| crystal | space group | case | theory | remark | result |
|---|---|---|---|---|---|
| Rb2WOCl5 | I4mm | +1.5% uniaxial strain along [001], other dimensions held | MS-PBEl | - | density of states within about 0.2 eV of the Fermi level 0.459 states/eV per atom |
| TaV2N | C2/m, monoclinic | - | vdW-DF3-opt1 | - | density of states within about 0.2 eV of the Fermi level 0.593 states/eV per atom; mean Fermi velocity 3.212 10⁵ m/s |
| Si2CGe | Pmm2 | -0.75% uniaxial strain along [010] | optB86b-vdW | - | density of states within about 0.2 eV of the Fermi level 0.097 states/eV per atom; energy relative to the unstrained cell 0.386 meV/atom; uniaxial stress, positive in tension -1.227 GPa |
| ordered Nb0.5Ta0.5WSi | Fmm2, orthorhombic | constrained to the HfTaW2Si2 lattice | WC | - | density of states within about 0.2 eV of the Fermi level 0.789 states/eV per atom |
| Pd2Cu | I4/mmm, tetragonal | constrained to the Au2Cu lattice | PBEsol | - | density of states within about 0.2 eV of the Fermi level 1.499 states/eV per atom; mean Fermi velocity 2.609 10⁵ m/s; Drude plasma energy (mean over directions) 5.490 eV; Drude plasma energy (in the basal plane) 5.639 eV; Drude plasma energy (along c) 5.179 eV; resistivity times mean free path, ρλ (mean over directions) 7.615 10⁻¹⁶ Ω m² |
| VCrNi8 | P4/m | -1.2% biaxial strain in the (001) plane | r2SCAN | - | density of states within about 0.2 eV of the Fermi level 1.236 states/eV per atom; energy relative to the unstrained cell 2.759 meV/atom; mean in-plane stress, positive in tension -3.426 GPa |
| LaNi2Ga | P63/mmc | - | r2SCAN+rVV10 | - | density of states within about 0.2 eV of the Fermi level 0.682 states/eV per atom |
| Ni2B | I4/mcm, tetragonal | P = 3 GPa | PBEsol | - | density of states within about 0.2 eV of the Fermi level 0.600 states/eV per atom |
| Ir2CuAl4 | R-3m, rhombohedral | - | r2SCAN+rVV10+SOC | - | density of states within about 0.2 eV of the Fermi level 0.219 states/eV per atom |
| CoSi2Al6 | P-62m, hexagonal | constrained to the CoGa2Al6 lattice | LDA | - | density of states within about 0.2 eV of the Fermi level 0.346 states/eV per atom |
| Cu2Al3 | P-3m1, trigonal | constrained to the Ru2Al3 lattice | HSE06 | - | density of states within about 0.2 eV of the Fermi level 0.219 states/eV per atom |
| ordered Zr0.5Ti0.5SeTe | P3m1, trigonal | [11-20] axis strained uniaxially by -1% | OFR2 | - | density of states within about 0.2 eV of the Fermi level 0.310 states/eV per atom |
| Zr2Se | P6_3/mmc, hexagonal | +1% equibiaxial strain in (11-20) | r2SCAN | - | density of states within about 0.2 eV of the Fermi level 0.514 states/eV per atom; energy relative to the unstrained cell 2.958 meV/atom; mean in-plane stress, positive in tension 2.047 GPa |
| CuAuIn2 | P4/mmm, tetragonal | P = 10 GPa | r2SCAN-L | - | density of states within about 0.2 eV of the Fermi level 0.281 states/eV per atom |
| MgHf3C4 | Pm-3m, cubic | - | SCAN | - | density of states within about 0.2 eV of the Fermi level 0.580 states/eV per atom |
| MoAs2 | Cmc2_1, orthorhombic | - | LDA | - | density of states within about 0.2 eV of the Fermi level 0.211 states/eV per atom |
| CuGaSn | Fmmm, orthorhombic | - | BLYP | - | density of states within about 0.2 eV of the Fermi level 0.371 states/eV per atom |
| Ti2V3CN4 | P-6m2, hexagonal | - | MS-PBEl | - | density of states within about 0.2 eV of the Fermi level 0.373 states/eV per atom; spin polarisation near the Fermi level 46.83 %; largest spin moment on one atom 0.469 μB |
| Co2Ir | P-6m2, hexagonal | constrained to the Ru2Ir lattice | r2SCAN | - | density of states within about 0.2 eV of the Fermi level 0.809 states/eV per atom; spin polarisation near the Fermi level -49.41 %; largest spin moment on one atom 2.171 μB |
| InAl4N2As3 | I-4m2, tetragonal | - | TASK | - | density of states within about 0.2 eV of the Fermi level 0.072 states/eV per atom |
| ScVB4 | Immm, orthorhombic | constrained to the ScTaB4 lattice | LDA | - | density of states within about 0.2 eV of the Fermi level 0.224 states/eV per atom |
| IrPdO4 | Cmmm, orthorhombic | ε_biax = +2.25% in the (001) plane, all other strains zero | r2SCAN | - | density of states within about 0.2 eV of the Fermi level 0.341 states/eV per atom; spin polarisation near the Fermi level 5.11 %; largest spin moment on one atom 0.520 μB; energy relative to the unstrained cell 15.82 meV/atom; mean in-plane stress, positive in tension 9.789 GPa |
| RbLiZnF6 | P312, trigonal | [0001] axis strained uniaxially by +0.75% | r2SCAN | doubtful: the average over energy may be far from the value at the Fermi level itself, and can even change the other way | density of states within about 0.2 eV of the Fermi level 1.140 states/eV per atom |
| HfAg | P4/nmm, tetragonal | - | LDA | - | density of states within about 0.2 eV of the Fermi level 0.495 states/eV per atom; mean Fermi velocity 5.044 10⁵ m/s |
| TiTa2NbC4 | Pmm2, orthorhombic | - | HSE06 | - | density of states within about 0.2 eV of the Fermi level 0.275 states/eV per atom |
| Ti2NbGeSi5 | C2, monoclinic | - | HSE06 | - | density of states within about 0.2 eV of the Fermi level 0.238 states/eV per atom |
| CuCo3Pt2 | P2/m | - | BLYP+SOC | - | density of states within about 0.2 eV of the Fermi level 1.171 states/eV per atom; largest spin moment on one atom 1.679 μB; largest orbital moment on one atom, in size 0.088 μB |
| GePb3 | I-42d, tetragonal | - | WC | - | density of states within about 0.2 eV of the Fermi level 0.239 states/eV per atom |
| Sr2LaCu | P4mm, tetragonal | constrained to the Ca2LaCu lattice | PBEsol+SOC | - | density of states within about 0.2 eV of the Fermi level 1.267 states/eV per atom |
| CdY2Ag | P4/mmm, tetragonal | -2.4% equibiaxial strain in (001) | HSE06 | - | density of states within about 0.2 eV of the Fermi level 0.679 states/eV per atom; mean Fermi velocity 4.674 10⁵ m/s; energy relative to the unstrained cell 8.646 meV/atom; mean in-plane stress, positive in tension -1.114 GPa |
| Pd3Bi | Pmmn, orthorhombic | - | HSE06 | - | density of states within about 0.2 eV of the Fermi level 0.373 states/eV per atom |
| diamond cubic Sn | - | ε = +1.6% along [001], all other strain components zero | PBEsol | - | density of states within about 0.2 eV of the Fermi level 0.078 states/eV per atom; energy relative to the unstrained cell 1.141 meV/atom; uniaxial stress, positive in tension 0.943 GPa |